Simulation summary

G0W0 with spin-orbit coupling predicts that RbAuTe (Pmma) has a calculated band gap of 1.8 eV. HSE06 gives CsCd4As3 (No. 215) a calculated band gap of 0.0 eV. HSE06 gives Cs2SnSb2 (Ibam) a calculated band gap of 1.2 eV. r2SCAN+rVV10 gives AgAuS (No. 57) a calculated band gap of 0.7 eV. r²SCAN gives cubic Laves phase CaPt2 a calculated band gap of 0.0 eV. G0W0 with spin-orbit coupling predicts that PbCdCl4 (No. 88) has a calculated band gap of 5.5 eV. r2SCAN+D4 gives Nb2TeO7 (No. 14) a calculated band gap of 2.3 eV. HSE06 predicts that RbNaSeO3 (No. 186) has a calculated band gap of 6.0 eV. HSE06 predicts that KAuO2 (No. 47) has a calculated band gap of 2.9 eV. HSE06 predicts that Li2Cd3SiAs4 (I-42m) has a calculated band gap of 0.7 eV. r²SCAN predicts that La2Ir3Si (R-3m) has a calculated band gap of 0.0 eV. r²SCAN predicts that AcGe3 (No. 194) has a calculated band gap of 0.0 eV.